Calculated properties

We ran r2SCAN+rVV10 on Pca2_1 Hf₀.₅Zr₀.₅O₂:(La,Ce) with 6.25% La and 3.12% Ce on the cation sublattice and 1.56% charge-compensating V_O on the O sublattice (stress-free, one quasi-random Zr15Hf14La2CeO63 cell, uniform polarization reversal with oxygen crossing the cation planes, through Pbcm) and found that its volume per cation site (at the transition state) is 33.72 Å³ and its computed band gap (at the transition state) is 2.14 eV.

We ran r2SCAN+rVV10 on P42/nmc-phase ZrO₂ whose cation sites are 6.25% Ca and whose O sites are 3.12% vacant, the vacancies compensating the dopant (clamped to the polar phase's (111) plane at 0% biaxial strain, in its own lowest orientation, one quasi-random Zr30Ca2O62 cell) and found that its volume per cation site is 33.81 Å³ and its mean in-plane stress (positive if tensile) is 0.8 GPa.

We ran r2SCAN+rVV10 on wurtzite ZnS with Ca on 8.33% of the cation sites (stress-free, one quasi-random Zn44Ca4S48 cell, uniform polarization reversal through the layered hexagonal structure) and found that its volume per cation site (at the transition state) is 40.23 Å³, its c/a ratio (at the transition state) is 1.456 and its computed band gap (at the transition state) is 1.98 eV.

We ran r2SCAN+rVV10 on o-Hf₀.₅Zr₀.₅O₂ (Pca2_1) anion-codoped with N (1.56% of the anion sites) and F (1.56% of the anion sites) (stress-free, one quasi-random Hf16Zr16O62NF cell, lowest unconstrained path found for polarization reversal in 32 formula units) and found that its volume per cation site (at the transition state) is 33.31 Å³ and its computed band gap (at the transition state) is 4.21 eV.

When AlN, layered hexagonal, buckling suppressed by constraint, cation-site dopants Ca (16.7%) and Hf (16.7%) (clamped to the wurtzite phase's (0001) plane at +3% biaxial strain, one quasi-random Al32Ca8Hf8N48 cell) is calculated with r2SCAN+rVV10, the volume per cation site is 22.45 Å³, the c/a ratio is 1.322 and the mean in-plane stress (positive if tensile) is -8.7 GPa.

We ran r2SCAN+rVV10 on beryllium-doped Hf₀.₅Zr₀.₅O₂ in the polar Pca2_1 phase, Be on 3.12% of cation sites with compensating V_O on 1.56% of O sites ((001) film at 0% biaxial strain, one quasi-random Zr16Hf15BeO63 cell, uniform polarization reversal with the polar and spacer layers swapping roles) and found that its volume per cation site (at the transition state) is 33.51 Å³ and its computed band gap (at the transition state) is 4.51 eV.

We ran r2SCAN+rVV10 on antipolar orthorhombic (Pbca) HfO2 with Pr on 6.25% of the cation sites and compensating vacancies on 1.56% of the O sites (stress-free, one quasi-random Hf30Pr2O63 cell) and found that its volume per cation site is 33.59 Å³.

When scandium-doped HfO₂ in the polar Pca2_1 phase, Sc on 6.25% of cation sites with compensating V_O on 1.56% of O sites (clamped to the polar phase's (001) plane at +2% biaxial strain, in its own lowest orientation, one quasi-random Hf30Sc2O63 cell) is calculated with r2SCAN+rVV10, the volume per cation site is 33.83 Å³ and the mean in-plane stress (positive if tensile) is 6.1 GPa.

We ran r2SCAN+rVV10 on wz-GaN:Zn,Ti with 8.33% Zn and 8.33% Ti as percentages of all cation sites ((0001) film at +2% biaxial strain, one quasi-random Ga40Zn4Ti4N48 cell, uniform polarization reversal through the layered hexagonal structure) and found that its volume per cation site (at the transition state) is 22.08 Å³, its c/a ratio (at the transition state) is 1.472 and its computed band gap (at the transition state) is 1.89 eV.

We ran r2SCAN+rVV10 on polar orthorhombic (Pca21) HfO2 with La on 3.12% of the cation sites, Y on 3.12% of the cation sites and compensating vacancies on 1.56% of the O sites (stress-free, one quasi-random Hf30LaYO63 cell) and found that its volume per cation site is 33.55 Å³ and its mean polar displacement of the anions from their fluorite sites is 0.281 Å.

When the polar Pca2₁ phase of Hf₀.₅Zr₀.₅O₂ with 6.25 cat.% Y and 6.25 cat.% Ta ((001) film at -2% biaxial strain, one quasi-random Hf14Zr14Y2Ta2O64 cell, uniform polarization reversal with oxygen crossing the cation planes, through Pbcm) is calculated with r2SCAN+rVV10, the volume per cation site (at the transition state) is 32.50 Å³ and the computed band gap (at the transition state) is 4.06 eV.

When GaN, layered hexagonal, buckling suppressed by constraint, cation-site dopants Mg (8.33%) and Hf (8.33%) (clamped to the wurtzite phase's (0001) plane at 0% biaxial strain, one quasi-random Ga40Mg4Hf4N48 cell) is calculated with r2SCAN+rVV10, the volume per cation site is 22.37 Å³, the c/a ratio is 1.535 and the mean in-plane stress (positive if tensile) is -18.7 GPa.

When the zinc-blende phase of AlN in which silicon substitutes for 2.08% of the cations and carbon for 2.08% of the anions (stress-free, one quasi-random Al47SiCN47 cell) is calculated with r2SCAN+rVV10, the volume per cation site is 20.80 Å³.

We ran r2SCAN+rVV10 on wz-GaN:Ca,Hf with 16.7% Ca and 16.7% Hf as percentages of all cation sites ((0001) film at -2% biaxial strain, one quasi-random Ga32Ca8Hf8N48 cell, uniform polarization reversal through the layered hexagonal structure) and found that its volume per cation site (at the transition state) is 25.09 Å³, its c/a ratio (at the transition state) is 1.641 and its computed band gap (at the transition state) is 1.83 eV.

When the antipolar Pbca phase of ZrO₂ with Y and V substituted on 3.12% and 3.12% of the cation sites, respectively (stress-free, one quasi-random Zr30YVO64 cell) is calculated with r2SCAN+rVV10, the volume per cation site is 33.60 Å³.

We ran r2SCAN+rVV10 on layered hexagonal (held flat) AlN with Sr on 4.17% of the cation sites and Zr on 4.17% of the cation sites (stress-free, one quasi-random Al44Sr2Zr2N48 cell) and found that its volume per cation site is 20.59 Å³ and its c/a ratio is 1.269.

When monoclinic P21/c Hf₀.₅Zr₀.₅O₂ with 6.25% cation-site Ba doping and 3.12% of O sites vacant for charge compensation (clamped to the polar phase's (111) plane at 0% biaxial strain, in its own lowest orientation, one quasi-random Hf15Zr15Ba2O62 cell) is calculated with r2SCAN+rVV10, the volume per cation site is 35.97 Å³ and the mean in-plane stress (positive if tensile) is 2.7 GPa.

When N,H-codoped tetragonal ZrO₂ (P42/nmc) with anion-site fractions of 1.56% N and 1.56% H (stress-free, Zr32O62NH cell) is calculated with r2SCAN+rVV10, the volume per cation site is 33.55 Å³.

When polar orthorhombic (Pca21) ZrO₂ ((011) film at -2% biaxial strain, uniform polarization reversal through the tetragonal structure) is calculated with r2SCAN+rVV10, the volume per cation site (at the transition state) is 33.35 Å³ and the computed band gap (at the transition state) is 4.60 eV.

When zinc blende Al0.75Sc0.25N with As on 2.08% of the anion sites (stress-free, one quasi-random Al36Sc12N47As cell) is calculated with r2SCAN+rVV10, the volume per cation site is 23.00 Å³.

When tetragonal (P42/nmc) HfO2 with Sc on 12.5% of the cation sites and compensating vacancies on 3.12% of the O sites (clamped to the polar phase's (001) plane at 0% biaxial strain, in its own lowest orientation, one quasi-random Hf28Sc4O62 cell) is calculated with r2SCAN+rVV10 (remark: the tetragonal cell is distorted, and is tetragonal only on average), the volume per cation site is 33.09 Å³ and the mean in-plane stress (positive if tensile) is 0.6 GPa.

When HfO₂ in the orthorhombic Pbcn structure with 6.25% Si and 6.25% Ti substitution on the cation sublattice (stress-free, one quasi-random Hf28Si2Ti2O64 cell) is calculated with r2SCAN+rVV10, the volume per cation site is 34.80 Å³.

When wurtzite GaN with Zn on 8.33% of the cation sites and Sn on 8.33% of the cation sites (stress-free, one quasi-random Ga40Zn4Sn4N48 cell, lowest unconstrained path found for polarization reversal in 48 formula units) is calculated with r2SCAN+rVV10, the volume per cation site (at the transition state) is 23.86 Å³, the c/a ratio (at the transition state) is 1.640 and the computed band gap (at the transition state) is 1.34 eV.

When antipolar orthorhombic (Pbca) ZrO2 with Al on 12.5% of the cation sites and compensating vacancies on 3.12% of the O sites, with the dopants clustered on neighbouring sites (stress-free, Zr28Al4O62 cell) is calculated with r2SCAN+rVV10, the volume per cation site is 32.64 Å³.